2H-NbS2 [P63/mmc], scheme: MBD-FI, parts: layers; HSE06+MBD-FI (on r²SCAN+rVV10's structures); HSE06+MBD-FI exfoliation energy: 21.2 meV/Å²
PdPt$_2$RhSe$_4$I$_2$F$_2$ [P1, no. 1], scheme: MBD-FI, parts: layers; HSE06+MBD-FI; HSE06+MBD-FI exfoliation energy: 10.6 meV/Å²
BiCu$_2$SbS$_4$ [Pmn2$_1$, no. 31], scheme: MBD-FI, parts: layers; HSE06+MBD-FI (on r²SCAN+D4's structures); HSE06+MBD-FI exfoliation energy: 54.5 meV/Å²
GaO (gallium monoxide) [P6$_3$/mmc, no. 194], scheme: MBD-FI, parts: layers; HSE06+MBD-FI; HSE06+MBD-FI exfoliation energy: 24.8 meV/Å²
2H-NbSe2 [P63/mmc], scheme: MBD-FI, parts: layers; HSE06+MBD-FI (on r²SCAN+rVV10's structures); HSE06+MBD-FI exfoliation energy: 21.6 meV/Å²